Calculated properties

amorphous In-Ga-Zn-O (In:Ga:Zn = 1:3:6), Ga atom (neighbours O at 1.81, 1.82 and 1.82 Å; nearest metal Ga at 2.78 Å; 1.75 Å from the defect) at an O vacancy (charge +1; the missing O was bonded to 2 Ga and 1 Zn; nearest metals Ga at 1.7 Å, Ga at 1.8 Å, Zn at 2.6 Å, Zn at 3.2 Å and Ga at 3.3 Å) | r2SCAN (remark: not checked against measurements; a learned potential made the glass; this method's Ga and In couplings were 30 to 70% too small in two measured radicals; the isotropic part lacks core polarization; this form is never the stable one in HSE06) | isotropic component of the ⁶⁹Ga hyperfine coupling tensor 667 MHz | smallest-magnitude ⁶⁹Ga A-tensor principal value 611 MHz | ⁶⁹Ga hyperfine principal value (intermediate in magnitude) 612 MHz | ⁶⁹Ga HFC tensor principal value of greatest magnitude 778 MHz
InGaZnO4 in a low-density amorphous state at 5.53 g/cm³, Ga atom (neighbours O at 1.81, 1.82 and 1.85 Å; nearest metal Zn at 3.15 Å; 1.86 Å from the defect) with the most spin in its sphere at an O vacancy (charge +1; the missing O was bonded to 1 In, 1 Ga and 1 Zn; nearest metals Ga at 1.9 Å, In at 2.1 Å, Zn at 2.7 Å, Zn at 2.8 Å and Zn at 3.4 Å) | LAK on r2SCAN geometries (remark: not checked against measurements; a learned potential made the glass; it may ionize in a larger cell; the isotropic part lacks core polarization; this form is never the stable one in HSE06) | isotropic component of the ⁶⁹Ga hyperfine coupling tensor 1041 MHz | smallest-magnitude ⁶⁹Ga A-tensor principal value 990 MHz | ⁶⁹Ga hyperfine principal value (intermediate in magnitude) 993 MHz | ⁶⁹Ga HFC tensor principal value of greatest magnitude 1139 MHz
a-Ga2O3, Ga atom (neighbours O at 1.90, 1.92, 1.95 and 2.02 Å; nearest metal Ga at 2.69 Å; 1.82 Å from the defect) with the most spin in its sphere at an O vacancy holding one H (charge 0; as H on metal; the missing O was bonded to 3 Ga; nearest metals Ga at 1.8 Å, Ga at 2.0 Å, Ga at 2.1 Å, Ga at 3.2 Å and Ga at 3.4 Å) | HSE06 on r2SCAN geometries (remark: not checked against measurements; a learned potential made the glass; this method's Ga and In couplings were 30 to 70% too small in two measured radicals; the isotropic part lacks core polarization; this form is never the stable one in HSE06) | isotropic component of the ⁶⁹Ga hyperfine coupling tensor 2077 MHz | smallest-magnitude ⁶⁹Ga A-tensor principal value 2009 MHz | ⁶⁹Ga hyperfine principal value (intermediate in magnitude) 2012 MHz | ⁶⁹Ga HFC tensor principal value of greatest magnitude 2208 MHz
amorphous In-Ga-Zn-O (In:Ga:Zn = 1:3:2), Ga atom (neighbours O at 1.83, 1.86, 1.88 and 1.93 Å; nearest metal Zn at 2.79 Å; 3.61 Å from the defect) at interstitial H (charge 0; as H on metal; nearest metals Zn at 1.7 Å, Ga at 2.8 Å, Ga at 2.8 Å, Zn at 3.0 Å and Zn at 3.1 Å) | r2SCAN (remark: a learned potential made the glass; the structure isn't a minimum in HSE06; this method's Ga and In couplings were 30 to 70% too small in two measured radicals; the isotropic part lacks core polarization; this form is never the stable one in HSE06) | isotropic component of the ⁶⁹Ga hyperfine coupling tensor -30.7 MHz | smallest-magnitude ⁶⁹Ga A-tensor principal value -28.9 MHz | ⁶⁹Ga hyperfine principal value (intermediate in magnitude) -31.2 MHz | ⁶⁹Ga HFC tensor principal value of greatest magnitude -32.2 MHz
amorphous oxide of In and Ga in the atomic ratio 1:5, Ga atom (neighbours O at 1.90, 1.90, 1.97, 1.99 and 2.02 Å; nearest metal Ga at 2.88 Å; 5.86 Å from the defect) at an O vacancy holding one H (charge 0; as H on metal; the missing O was bonded to 3 Ga; nearest metals Ga at 1.7 Å, Ga at 1.9 Å, Ga at 2.2 Å, In at 3.1 Å and Ga at 3.4 Å) | HSE06 on r2SCAN geometries (remark: not checked against measurements; a learned potential made the glass; this method's Ga and In couplings were 30 to 70% too small in two measured radicals; the isotropic part lacks core polarization; this form is never the stable one in HSE06) | isotropic component of the ⁶⁹Ga hyperfine coupling tensor 152 MHz | smallest-magnitude ⁶⁹Ga A-tensor principal value 147 MHz | ⁶⁹Ga hyperfine principal value (intermediate in magnitude) 147 MHz | ⁶⁹Ga HFC tensor principal value of greatest magnitude 163 MHz
amorphous In-Ga oxide (In:Ga = 1:1), Ga atom (neighbours O at 1.83, 1.85, 1.85 and 1.88 Å; nearest metal Ga at 3.08 Å; 5.22 Å from the defect) at an O vacancy (charge +1; the missing O was bonded to 3 In; nearest metals In at 2.0 Å, In at 2.1 Å, In at 2.5 Å, Ga at 3.4 Å and In at 3.4 Å) | r2SCAN (remark: not checked against measurements; a learned potential made the glass; this method's Ga and In couplings were 30 to 70% too small in two measured radicals; the isotropic part lacks core polarization; this form is never the stable one in HSE06) | isotropic component of the ⁶⁹Ga hyperfine coupling tensor 29.9 MHz | smallest-magnitude ⁶⁹Ga A-tensor principal value 28.4 MHz | ⁶⁹Ga hyperfine principal value (intermediate in magnitude) 28.6 MHz | ⁶⁹Ga HFC tensor principal value of greatest magnitude 32.7 MHz
amorphous In-Ga-Zn oxide (In:Ga:Zn = 1:4:1), Ga atom (neighbours O at 1.83, 1.85, 1.85 and 1.86 Å; nearest metal Ga at 3.12 Å; 4.41 Å from the defect) at an O vacancy (charge +1; the missing O was bonded to 1 In and 2 Ga; nearest metals Ga at 1.7 Å, Ga at 2.2 Å, In at 2.5 Å, Ga at 3.1 Å and Ga at 3.4 Å) | HSE06 on r2SCAN geometries (remark: not checked against measurements; a learned potential made the glass; this method's Ga and In couplings were 30 to 70% too small in two measured radicals; the isotropic part lacks core polarization; this form is never the stable one in HSE06) | isotropic component of the ⁶⁹Ga hyperfine coupling tensor 53.5 MHz | smallest-magnitude ⁶⁹Ga A-tensor principal value 50.3 MHz | ⁶⁹Ga hyperfine principal value (intermediate in magnitude) 50.7 MHz | ⁶⁹Ga HFC tensor principal value of greatest magnitude 59.5 MHz
amorphous oxide of Ga and Zn in the atomic ratio 2:1, Ga atom (neighbours O at 1.82, 1.85, 1.86 and 1.89 Å; nearest metal Ga at 3.03 Å; 4.31 Å from the defect) at an O vacancy (charge +1; the missing O was bonded to 2 Ga and 1 Zn; nearest metals Zn at 1.6 Å, Ga at 1.7 Å, Ga at 3.1 Å, Ga at 3.3 Å and Ga at 3.3 Å) | r2SCAN (remark: not checked against measurements; a learned potential made the glass; this method's Ga and In couplings were 30 to 70% too small in two measured radicals; the isotropic part lacks core polarization; this form is never the stable one in HSE06) | isotropic component of the ⁶⁹Ga hyperfine coupling tensor 131 MHz | smallest-magnitude ⁶⁹Ga A-tensor principal value 127 MHz | ⁶⁹Ga hyperfine principal value (intermediate in magnitude) 127 MHz | ⁶⁹Ga HFC tensor principal value of greatest magnitude 139 MHz
amorphous oxide of Ga and Zn in the atomic ratio 1:1, Ga atom (neighbours O at 1.86, 1.91 and 2.07 Å; nearest metal Zn at 3.17 Å; 1.57 Å from the defect) with the most spin in its sphere at an O vacancy (charge +1; the missing O was bonded to 2 Ga and 1 Zn; nearest metals Ga at 1.6 Å, Zn at 2.6 Å, Ga at 2.7 Å, Ga at 3.1 Å and Zn at 3.2 Å) | r2SCAN (remark: not checked against measurements; a learned potential made the glass; this method's Ga and In couplings were 30 to 70% too small in two measured radicals; the isotropic part lacks core polarization; this form is never the stable one in HSE06) | isotropic component of the ⁶⁹Ga hyperfine coupling tensor 4176 MHz | smallest-magnitude ⁶⁹Ga A-tensor principal value 4105 MHz | ⁶⁹Ga hyperfine principal value (intermediate in magnitude) 4105 MHz | ⁶⁹Ga HFC tensor principal value of greatest magnitude 4319 MHz
amorphous oxide of In and Ga in the atomic ratio 3:1, Ga atom (neighbours O at 1.81, 1.84 and 1.89 Å; nearest metal In at 2.95 Å; 1.78 Å from the defect) with the most spin in its sphere at an O vacancy (charge +1; the missing O was bonded to 3 In and 1 Ga; nearest metals Ga at 1.8 Å, In at 2.3 Å, In at 2.4 Å, In at 3.2 Å and In at 3.7 Å) | r2SCAN (remark: not checked against measurements; a learned potential made the glass; it may ionize in a larger cell; this method's Ga and In couplings were 30 to 70% too small in two measured radicals; the isotropic part lacks core polarization; this form is never the stable one in HSE06) | isotropic component of the ⁶⁹Ga hyperfine coupling tensor 1447 MHz | smallest-magnitude ⁶⁹Ga A-tensor principal value 1394 MHz | ⁶⁹Ga hyperfine principal value (intermediate in magnitude) 1396 MHz | ⁶⁹Ga HFC tensor principal value of greatest magnitude 1552 MHz
amorphous oxide of Ga and Zn in the atomic ratio 5:1, Ga atom (neighbours O at 1.82, 1.85, 1.87 and 1.87 Å; nearest metal Ga at 2.79 Å; 4.12 Å from the defect) at an O vacancy (charge +1; the missing O was bonded to 3 Ga; nearest metals Ga at 1.6 Å, Ga at 2.3 Å, Ga at 2.5 Å, Ga at 2.9 Å and Ga at 3.3 Å) | r2SCAN (remark: not checked against measurements; a learned potential made the glass; it may ionize in a larger cell; this method's Ga and In couplings were 30 to 70% too small in two measured radicals; the isotropic part lacks core polarization; this form is never the stable one in HSE06) | isotropic component of the ⁶⁹Ga hyperfine coupling tensor 146 MHz | smallest-magnitude ⁶⁹Ga A-tensor principal value 143 MHz | ⁶⁹Ga hyperfine principal value (intermediate in magnitude) 143 MHz | ⁶⁹Ga HFC tensor principal value of greatest magnitude 152 MHz
amorphous oxide of In and Ga in the atomic ratio 1:2, Ga atom (neighbours O at 1.81, 1.94, 1.94 and 2.07 Å; nearest metal Ga at 2.91 Å; 2.08 Å from the defect) at an O vacancy (charge +1; the missing O was bonded to 3 Ga; nearest metals Ga at 2.0 Å, Ga at 2.1 Å, Ga at 2.4 Å, Ga at 2.8 Å and Ga at 3.3 Å) | HSE06 on r2SCAN geometries (remark: not checked against measurements; a learned potential made the glass; this method's Ga and In couplings were 30 to 70% too small in two measured radicals; the isotropic part lacks core polarization; this form is never the stable one in HSE06) | isotropic component of the ⁶⁹Ga hyperfine coupling tensor 558 MHz | smallest-magnitude ⁶⁹Ga A-tensor principal value 538 MHz | ⁶⁹Ga hyperfine principal value (intermediate in magnitude) 539 MHz | ⁶⁹Ga HFC tensor principal value of greatest magnitude 598 MHz
amorphous In-Ga-Zn-O (In:Ga:Zn = 1:2:1), Ga atom (neighbours O at 1.81, 1.84 and 1.86 Å; nearest metal Zn at 2.86 Å; 3.18 Å from the defect) with the most spin in its sphere at an O vacancy holding one H (charge 0; as H on metal; the missing O was bonded to 1 In, 1 Ga and 1 Zn; nearest metals Ga at 1.8 Å, In at 2.1 Å, Zn at 2.5 Å, Ga at 2.9 Å and Zn at 3.1 Å) | LAK on r2SCAN geometries (remark: not checked against measurements; a learned potential made the glass; it may ionize in a larger cell; the isotropic part lacks core polarization; this form is never the stable one in HSE06) | isotropic component of the ⁶⁹Ga hyperfine coupling tensor 1129 MHz | smallest-magnitude ⁶⁹Ga A-tensor principal value 1067 MHz | ⁶⁹Ga hyperfine principal value (intermediate in magnitude) 1071 MHz | ⁶⁹Ga HFC tensor principal value of greatest magnitude 1249 MHz